First-principles data

compound, space group, system, functional, remark, average nearest-neighbor distance ⟨d_NN⟩ [Å], z_max − z_min of the slab's atomic positions [Å], shortest interatomic distance [Å]
Zn2Cs2STe2(110) surface, "C2/m, monoclinic", film thickness 4.1 Å, HSE06 hybrid DFT, -, 2.654, 3.148, 2.229
Pd2Eu5(001) surface, "C2/c, monoclinic", film thickness 11.4 Å, GGA-PBEsol, -, 2.921, 10.13, 2.758
CoHfSi2(001) surface, "Cmcm, orthorhombic", film thickness 3.9 Å, r2SCAN meta-GGA, -, 2.424, 2.287, 2.282
HfTiCN(110) surface, "P4/mmm, tetragonal", film thickness 11.0 Å, r2SCAN meta-GGA, -, 2.136, 8.925, 2.017
Pd5Zn, P-62m, "(10-10) surface, 16.3 Å film", r2SCAN meta-GGA, -, 2.678, 15.04, 2.596
Cr2As(001) surface, "P4/nmm, tetragonal", film thickness 6.2 Å, GGA-PBEsol, doubtful, 2.474, 3.826, 2.474
Co2YP2(100) surface, "P4/nmm, tetragonal", film thickness 3.9 Å, r2SCAN meta-GGA, -, 2.316, 2.865, 2.178
MgPd2Cu, Fm-3m, "(110) surface, 6.4 Å film", r2SCAN meta-GGA, -, 2.596, 4.545, 2.552